Calculated properties

When BaSrGaSi (space group Amm2) is calculated with r2SCAN, the ρλ along the worst axis is 237 ×10⁻¹⁶ Ω m².
We ran r2SCAN on La$_{2}$RuPd$_{3}$Ge$_{4}$ (space group No. 115) and found that its imaginary part of the interband dielectric function at 0.5 eV is 51, its imaginary part of the interband dielectric function at 0.75 eV is 45, its imaginary part of the interband dielectric function at 1 eV is 34, its imaginary part of the interband dielectric function at 1.25 eV is 25, its imaginary part of the interband dielectric function at 1.5 eV is 22 and its imaginary part of the interband dielectric function at 2 eV is 16.
We ran r2SCAN on TbRhGe (space group No. 62) and found that its Bader partial charge averaged over Tb sites is 1.55 e, its Bader partial charge averaged over Rh sites is -1.03 e and its Bader partial charge averaged over Ge sites is -0.53 e.
We ran r2SCAN on Pd4AlSb (space group Pnma) and found that its nearest-neighbour Pd–Al distance is 2.51 Å and its nearest-neighbour Pd–Sb distance is 2.56 Å.